compound	symmetry	case	functional	remark	result
monoclinic K3Zr(SO4)F5·H2O	P21/c	(021) facet, outermost layer H (out of K2FH), subsurface O (out of OF), K, H, F (out of OF), OF, KOF, OF, K2F (out of K2FH) and S	r2SCAN	-	E_SS − E_V (filled surface states) 0.27 eV; energy of the lowest unoccupied surface state below the CBM 0.11 eV; mean in-plane tensile surface stress 0.2 N/m
KNaGeO3	Pna21	(010) surface, ending in K over O, from the bulk band edges	r2SCAN	-	electron affinity -0.13 eV
Zr2WO4(PO4)2	Pbcn	W on Zr's site	r2SCAN with HSE06 band edges	-	number of unpaired spins in charge state +2 0.00; number of unpaired spins in charge state +1 1; number of unpaired spins in charge state 0 2; number of unpaired spins in charge state -1 3
monoclinic SrP3	C2/m	vacant P site (Va_{P}), site 4i at 0.33 0 0.34, in the growth that favours it most	r2SCAN with HSE06 band edges	further charges may be stable	formation energy at the VBM for charge state +1 0.16 eV; formation energy at the VBM for charge state 0 1.10 eV; formation energy at the VBM for charge state -1 2.43 eV
orthorhombic KNa2FeO3	Pnma	(001) facet, outermost layer 2 Na, subsurface O, from the bulk band edges	HSE06	-	electron affinity 0.17 eV
Ba2LaFe3O9	P-3m1	(10-11) surface, ending in half a plane of FeO2 over LaO, FeO2 and BaO	r2SCAN	-	vacuum work function 4.28 eV
triclinic NbS3	-	P at the S position (P_{S}), site 2i at 0.04 0.13 0.84, in the growth that favours it most	r2SCAN+rVV10 with HSE06 band edges	-	energy of defect formation with the Fermi level at the gap centre 1.18 eV
trigonal Ge2Te3	P-31m	neutral vacant Ge site (Va_{Ge}), site 2e at 0 0 0.17, Ge-rich	r2SCAN+rVV10	-	formation energy without structural relaxation 2.60 eV